First-principles data

With r2SCAN with HSE06 band edges, we obtain for a H_{i} center in pyrite-type SnO2 (#205) a donor level (1+/0) above E_v of 2.56 eV and a donor ionization energy (1+/0) of 0.01 eV.

Calculations on Cr on In's site in Ba3In2P4 (C2/c) with r2SCAN+rVV10 with HSE06 band edges yield a donor level (1+/0) above E_v of 0.67 eV, a donor ionization energy (1+/0) of 1.15 eV, an acceptor ionization energy (0/1-) of 0.96 eV, an acceptor level (0/1-) below E_c of 0.86 eV, a double acceptor level (1-/2-) above E_v of 1.31 eV and a double acceptor level (1-/2-) below E_c of 0.51 eV.

With r2SCAN with HSE06 band edges, we obtain for a V_{Sb} center in stibiocolumbite (NbSbO4) (remark: further charges may be stable) a transition level (1+/1-) above E_v of 0.36 eV, a transition level (1+/1-) below E_c of 3.37 eV, a transition level (1-/3-) above E_v of 0.97 eV and a transition level (1-/3-) below E_c of 2.75 eV.

With r2SCAN with HSE06 band edges, we obtain for a S_{N} center in α-P3N5 (#15) (4a site at (0, 0, 0)) a transition level (1+/1-) above E_v of 2.97 eV, a transition level (1+/1-) below E_c of 2.09 eV, a transition level (1-/3-) above E_v of 3.31 eV and a transition level (1-/3-) below E_c of 1.75 eV.

With r2SCAN with HSE06 band edges, we obtain for an O_{i} center in Ca2 Mg1 O3 (#164) (remark: further charges may be stable) a donor level (1+/0) above E_v of 0.90 eV, a donor ionization energy (1+/0) of 4.83 eV, a transition level (0/2-) above E_v of 3.52 eV and a transition level (0/2-) below E_c of 2.21 eV.

Calculations on S_{O}–Al_{Ga} in beta-Ga2O3 (#12) with PBE0 yield a transition level (2+/0) above E_v of 1.97 eV.

With r2SCAN with HSE06 band edges, we obtain for an O_{i} center in B5 O12 Tm3 (#53) (remark: 4f levels left out) a double acceptor level (1-/2-) above E_v of 4.00 eV and a double acceptor level (1-/2-) below E_c of 3.17 eV.

Calculations on Ba on Rb's site in Rb2WO4 (C2/m) (site 4i at 0.01 0 0.24) with r2SCAN with HSE06 band edges (remark: further charges may be stable) yield a donor level (1+/0) above E_v of 4.46 eV and a donor ionization energy (1+/0) of 1.71 eV.

Calculations on Cl on O's site in BaNiO2 (Cmcm) with r2SCAN with HSE06 band edges yield a donor level (1+/0) above E_v of 1.29 eV, a donor ionization energy (1+/0) of 1.39 eV, an acceptor ionization energy (0/1-) of 2.02 eV and an acceptor level (0/1-) below E_c of 0.66 eV.

With HSE06, we obtain for a N_{S} center in Ag1 Cu2 P1 S4 (#31) (2a site at (0, 0.13, 0.59)) (remark: further charges may be stable) an acceptor ionization energy (0/1-) of 0.44 eV and an acceptor level (0/1-) below E_c of 1.98 eV.

With HSE06, we obtain for a H_{i} center in In1 O4 Sb1 (#14) a donor level (1+/0) above E_v of 2.71 eV and a donor ionization energy (1+/0) of 0.02 eV.

Calculations on an O_{N} center in C4 N5 Rb1 (#14) (Wyckoff 4e, x = 0.43, y = 0.22, z = 0.77) with r2SCAN with HSE06 band edges yield a donor level (1+/0) above E_v of 2.46 eV, a donor ionization energy (1+/0) of 2.53 eV, an acceptor ionization energy (0/1-) of 3.85 eV and an acceptor level (0/1-) below E_c of 1.14 eV.